formula & case & method & remark & EB(Cu 2p3/2) (EF = 0, calibrated to one experimental line) [eV] & Cu 2p3/2 chemical shift referenced to the substrate's own Cu 2p3/2 line [eV] \\
\hline
bare Cu(111) & surface Cu atom (bonded to 9 Cu, and to Cl of the adsorbate; level with the adsorbate-free surface's top heavy atom; one of 2 alike) beside intact adsorbed SiCl3, coverage 1.14 per nm² & RPBE ΔSCF on r2SCAN+rVV10 geometries & its lab check passed, but had no case like this & 932.60 & -0.21 \\